First-principles data

Compound  Symmetry  Case  Method  Remark  Result  observed
MgBiO3  R3  Lu substituting for Mg (site 2 of 2), 1 in 8  DFT (PBEsol)  -  substitution energy -2.41 eV  -
HfTaNbN$_{3}$  #156  neutral hafnium vacancy (VHf) (site 1 of 2), 48-atom cell, chemical potentials of the pure elements  hybrid DFT (HSE06)  doubtful: it includes the strain energy of another functional's geometry  formation energy 1.42 eV  -
HfO2  Pmn21  (100) surface, 3.4 Å film  DFT (PBEsol)  -  calculated band gap 4.01 eV  bulk HfO2 (phase not stated): band gap 5.8 eV
Mg$_{3}$Pb$_{5}$S$_{7}$Se  #8  neutral sulfur vacancy (VS) (site 4 of 7), 48-atom cell, chemical potentials of the pure elements  DFT (PBEsol)  doubtful  formation energy 3.51 eV  -
lead(II) oxide  #186  nanosheet, layer count 2  HISS  doubtful  electron affinity 2.08 eV  -
FrLi$_{2}$As  -  (010)-oriented slab, film thickness ~14 Å, plane indexed on the ordered lattice, Na replacing the outermost Li atoms  HSEsol  -  calculated smallest direct gap 0.590 eV  -
Magnéli phase Ti$_{5}$O$_{9}$  -  manganese substitutional on titanium (MnTi) (site 1 of 6), substitution level 1/10  DFT (PBEsol)  -  density of states within about 0.4 eV of the Fermi level 0.479 states/eV per atom; spin polarisation near the Fermi level -22.43 %; net spin moment of the cell 3.258 μB; largest spin moment on one atom 3.685 μB  -
WSTe  -  neutral sulfur vacancy (VS) in a sheet, 36-atom cell, chemical potentials of the pure elements  vdW-DF-cx  doubtful: it includes the strain energy of another functional's geometry  formation energy 3.44 eV  -
NiTaO$_{4}$(110) slab  #109  film thickness 11.6 Å  DFT (PBEsol)  -  surface energy 0.99 J/m²  -
RbNa5As2  P3m1  -  hybrid DFT (HSE06)  -  onset of strong absorption (10 per μm) 1.910 eV; reflectance at 589 nm 27.53 %; refractive index at 589 nm 3.055; extinction coefficient at 589 nm 0.647; refractive index at 193 nm 0.795; extinction coefficient at 193 nm 1.524  -
WPtNi(110) slab  #107  film thickness 5.8 Å  DFT (r2SCAN)  -  mean distance to the nearest neighbour 2.573 Å; distance between the film's outermost nuclei 3.954 Å; shortest distance between two atoms 2.487 Å  -
Zr3RuFe2  P4/mmm  (101) surface, 12.0 Å film  DFT (PBEsol)  -  surface energy 2.67 J/m²  -
Cd3ZnS3Se  Cm  -  HISS  -  calculated band gap 2.39 eV  -
Sr2YSbO6  P21/c  (010) surface, 11.7 Å film  HISS+SOC  -  electron affinity 2.53 eV  -
V$_{10}$Mo  #12  -  DFT (r2SCAN)  -  volume 13.5 Å³ per atom  -
Na2PdO3  C2/m  neutral Li interstitial, 36-atom cell  DFT (r2SCAN)  -  largest shift of a host atom 0.387 Å  -
L12 Pt3Sn  Pm-3m  Zn substituting for Sn, 11.1% Zn  hybrid DFT (HSE06)  -  density of states within about 0.4 eV of the Fermi level 0.314 states/eV per atom  -
AlB2-type BaGa$_{2}$(11-20) slab  -  film thickness 8.7 Å  DFT (r2SCAN)  -  mean distance to the nearest neighbour 2.842 Å; distance between the film's outermost nuclei 7.029 Å; shortest distance between two atoms 2.454 Å  -
Zr$_{2}$Co$_{3}$Ni$_{3}$  #47  -  DFT (PBEsol)  -  lattice constant a 3.669 Å; lattice constant b 3.733 Å; lattice constant c 7.301 Å; density 8.889 g/cm³; mean distance to the nearest neighbour 2.584 Å; mean distance from Co to its 12 nearest neighbours 2.605 Å  -
Ca3Mg2Ga  Cmmm  -  DFT (r2SCAN)  -  lattice constant a 5.297 Å; lattice constant b 16.08 Å; lattice constant c 8.040 Å; density 2.314 g/cm³; mean distance to the nearest neighbour 3.236 Å; shortest distance between two atoms 3.133 Å  -
Hf$_{2}$ZrSnS$_{8}$  #12  -  PET-MAD-S 1.6+D3(BJ) (machine-learned potential)  -  volume 22.7 Å³ per atom  -
Fe$_{3}$Pt$_{5}$Co$_{2}$  #10  -  MACE-MPA-0 (machine-learned potential)  -  bulk modulus 216 GPa  -
chalcopyrite CuGaS2  I-42d  Ca substituting for Cu, 1 in 10  DFT (r2SCAN)  -  lattice constant a 5.397 Å; lattice constant c 10.64 Å; mean distance from the doped site to its 4 nearest neighbours 2.647 Å; change in volume per atom 4.255 %  -
MoIr$_{5}$Al$_{4}$  #123  -  PET-MAD-S 1.6 (machine-learned potential)  -  elastic constant C44 152.2 GPa; Poisson's ratio (Hill average) 0.258; longitudinal speed of sound in a polycrystal 5.264 km/s; transverse speed of sound in a polycrystal 3.006 km/s; elastic Debye temperature 415.0 K  -